Calculations on ErPtSi in Pnma, no. 62 with r2SCAN meta-GGA yield a mean Er Bader volume of 14.6 Å³, a mean Pt Bader volume of 24.4 Å³ and a mean Si Bader volume of 15.4 Å³.
With r2SCAN+U, we obtain for CaCo(SeO₄)₂ in R3̄, no. 148 a B/G of 2.22, a speed of longitudinal sound waves of 4.94 km/s, a shear wave velocity of 2.62 km/s, a mean sound velocity vm of 2.93 km/s, a θD of 379 K and a minimum lattice thermal conductivity κ_min of 1.1 W m⁻¹ K⁻¹.
Calculations on Sr4NiSb3O12 in Im-3m with r2SCAN+U yield a magnetisation μ0M of 0.079 T and a spin polarization P at the Fermi energy of -57 %.
Calculations on RbTcF5 in C2/c with r2SCAN meta-GGA yield a net magnetization of 0.0 μB/atom.
With r2SCAN+rVV10, we obtain for RbLiCe2S4 in Cmcm a distance to the convex hull of 0.0 meV atom⁻¹, a cohesive energy of 5.04 eV/atom and a crystallographic density Dx of 3.97 g/cm^3.
Calculations on Pd5Cu4Ag in P4/mmm with r2SCAN meta-GGA yield a minimum Pd–Cu interatomic distance of 2.57 Å and a minimum Pd–Ag interatomic distance of 2.80 Å.
With r2SCAN+rVV10, we obtain for Ra₂ZnP₂ in Ibam, no. 72 a volume of 30 Å³ per atom.
Calculations on CaB12H12 in C2/c with r2SCAN meta-GGA yield an electron effective mass m* of 0.72 m0.
With r2SCAN meta-GGA, we obtain for the 121Sb Mössbauer parameters of Sr₂Ni₃AuSb₄ in P4̄m2, no. 115 a site-averaged isomer shift δIS (rel. to InSb) of 0.67 mm/s.
With r2SCAN+U, we obtain for RaCeMn₂O₅ in P4/mmm, no. 123 a spin polarization of the current of -27 %.
Calculations on CsK₂MgF₅ in Immm, no. 71 with r2SCAN meta-GGA yield an electron effective mass m* of 0.61 m0.
Calculations on Sc₃NiRh₂Ga₃ in P6̄2m, no. 189 with r2SCAN meta-GGA yield a volume of 16 Å³ per atom.
With r2SCAN meta-GGA, we obtain for LaPt₂AlSi in P4/nmm, no. 129 an imaginary part of the dielectric constant due to interband transitions at 0.5 eV of 83, an imaginary part of the dielectric constant due to interband transitions at 0.75 eV of 56, an imaginary part of the dielectric constant due to interband transitions at 1 eV of 25, an imaginary part of the dielectric constant due to interband transitions at 1.25 eV of 15, an imaginary part of the dielectric constant due to interband transitions at 1.5 eV of 14 and an imaginary part of the dielectric constant due to interband transitions at 2 eV of 9.5.
Calculations on HfTa₅Nb₄ in P4/mmm, no. 123 with r2SCAN meta-GGA yield a bare plasma frequency ωpl of 6.47 eV, a Fermi velocity vF (rms) of 4.76 ×10⁵ m/s, a product of electrical resistivity ρ and carrier mean free path λ of 5.92 ×10⁻¹⁶ Ω m², a minimum plasma frequency of 4.40 eV, a ħω_p (max) of 7.29 eV and a best-axis ρλ of 4.61 ×10⁻¹⁶ Ω m².
With r2SCAN meta-GGA, we obtain for Hf₅Ga₃ in P6₃/mcm, no. 193 a minimum Hf–Ga interatomic distance of 2.73 Å.
Calculations on EuGe2-type SrGe₂ with r2SCAN meta-GGA yield a principal EFG component Vzz at the Sr site of 1.94 ×10²¹ V/m², an EFG asymmetry parameter η at the Sr site of 0.00, an abs(CQ) for Sr of 14.3 MHz, a position of the highest-frequency peak in the strontium NQR spectrum of 2.39 MHz, a principal EFG component Vzz at the Ge site of -6.81 ×10²¹ V/m² and an EFG asymmetry parameter η at the Ge site of 0.00.
With r2SCAN+U, we obtain for MnVCl₄ in Imma, no. 74 a ΔE to next VB (same spin) of 0.00 eV.
With r2SCAN meta-GGA, we obtain for Hf₄Ni₃P₈ in P4̄m2, no. 115 an unscreened free-electron (Drude) plasma energy of 4.07 eV, a minimum unscreened ħω_p over polarizations of 1.77 eV, a lowest plasmon energy of 20.44 eV, a plasmonic figure of merit −ε′/ε″ at 633 nm of 0.07, a fraction of incident sunlight absorbed by an opaque specimen of 41 % and a visible light transmittance of a 10 nm film of 25 %.
Calculations on SrY₃Ir in P2₁/m, no. 11 with r2SCAN meta-GGA yield a volume of 32 Å³ per atom.
Calculations on Cs₈Sb₂Te in Immm, no. 71 with r2SCAN+rVV10 yield an electron effective mass along c of 0.33 m0, an electron effective mass along the b axis of 0.34 m0 and a me*[100] of 0.34 m0.
Calculations on C₁₁H₁₅N₃O₇ in P1̄, no. 2 with r2SCAN+rVV10 yield a hole band mass in a direction inclined at 6° to [100] of 21 m0.
Calculations on Fr₆I₂Cl₃ in C2/m, no. 12 with r2SCAN+rVV10 yield a total spin magnetic moment with spin-orbit coupling of 0.94 μB per formula unit.
With r2SCAN+rVV10, we obtain for K₂ReOCl₅ in Pnma, no. 62 a stiffness coefficient c11 of 34.2 GPa, a stiffness coefficient c12 of 14.4 GPa, a stiffness coefficient c13 of 8.7 GPa, a stiffness coefficient c22 of 36.1 GPa, a stiffness coefficient c23 of 14.4 GPa and a stiffness coefficient c33 of 32.2 GPa.
Calculations on LaScMg₂Ag₄ in R3̄m, no. 166 with r2SCAN meta-GGA yield a K0 of 64 GPa.